DFT results

a Si dangling bond (backed by three O) near the interface of SiO2 on the polar faces of 4H-SiC, 4.6 Å into the amorphous SiO2 from interface 1, the Si face, (0001), of 4H-SiC against SiO2, total charge 0, reaction: Si-Cl + H2O → Si-OH + HCl by RPBE (remark: one path at one site in one model; an end point may not be fully relaxed; not checked against measurements) => initial-state energy EIS referenced to the isolated neutral passivated dangling bond and H2O(g) 0.46 eV
MoF6* on Mo(110) by r2SCAN+rVV10//rev-vdW-DF2 (remark: the same calculation in rev-vdW-DF2 missed its lab check on binding energies; an adsorbed state has a lower form, perhaps behind a barrier) => harmonic Gibbs free energy of adsorption at 10 Pa and 200 °C -2.23 eV, harmonic Gibbs free energy of adsorption at 10 Pa and 300 °C -2.01 eV, harmonic Gibbs free energy of adsorption at 10 Pa and 400 °C -1.78 eV
complexation equilibrium [ScF4(H2O)2]⁻(aq) + F⁻(aq) ⇌ [ScF5(H2O)]²⁻(aq) + H2O by ωB97M-V/SMD//B3LYP-D4 with no outer waters (remark: this method missed its lab check; the method's mean absolute error on like measurements is 8.1 log units) => log10 of the stability constant at 25 °C 10.6, standard molar Gibbs energy of reaction at 25 °C -60.5 kJ mol⁻¹
hafnon (hafnium(IV) silicate), Ti dopant on a Hf site (Ti_Hf), in its lowest form at each charge by HSE06 (remark: the supercell may bias an open shell's anisotropy; not checked against measurements) => change in formation energy per unit tensile biaxial strain in the (001) plane for charge state -2 with the Fermi level at the valence band maximum -96 meV/%, rate of change of the formation energy with uniaxial-stress tensile strain along [100], q = -2, Fermi energy at the valence band edge, lowest value over orientations -62 meV/%, maximum strain derivative of the defect formation energy over orientations, uniaxial tension along [100], charge state -2, Fermi level at the VBM -29 meV/%
α-cristobalite SiO2(101) with 4.9 single silanols per nm², band of the symmetric Mo-Cl stretch of Cl bonded to Mo (one mode per cell) at the reacting site before the step O-MoCl4* + H2O → O-MoCl3(OH)* + HCl (earlier: MoCl5 binds at O-H and loses Cl as HCl), 1.6 nm² cell by PBEsol => ⟨d⟩ of the stretching bonds 2.241 Å
beta-Ga2O3 [C2/m], La on Ga's site, octahedral Ga site, neutral, 1e20 defects/cm³, averaged over directions by PBEsol (partly with r2SCAN force constants) + T-matrix and Boltzmann transport (remark: the same calculation in r2SCAN missed its lab check) => lattice thermal conductivity κL at 200 K 16.3 W/m·K, lattice thermal conductivity κL at 400 K 9.08 W/m·K, lattice thermal conductivity κL at 600 K 6.42 W/m·K
amorphous HfO2 with 6.7 OH per nm², carrying the product of Ru(dmbd)(CO)3 → Ru(dmbd)(CO)2* + CO, H2 adsorbed, 1.19 nm² cell by r2SCAN+rVV10 (remark: not checked against measurements; one patch of a glass that a learned potential made; the precursor's own reaction is doubtful) => molecular adsorption energy (negative if bound) -0.08 eV
indium gallium zinc oxide [P2/m], Sn dopant on a Ga site complexed with an interstitial F atom (Sn_Ga–F_i), Ga and Zn ordered in rows, charge 0, atom: F with 1 Sn at 2.03 Å, 2 Zn at 2.04 Å and 6 O at 2.38 to 2.45 Å, part of the defect by r2SCAN ΔSCF (remark: such values missed their lab check, which had only other elements) => F 1s core-level shift with respect to F_O in the +1 charge state -1.44 eV, initial-state contribution to the F 1s core-level shift relative to substitutional F on the O site in charge state +1 -1.74 eV, final-state relaxation contribution to the F 1s BE shift (reference: F on the O sublattice at charge +1) 0.30 eV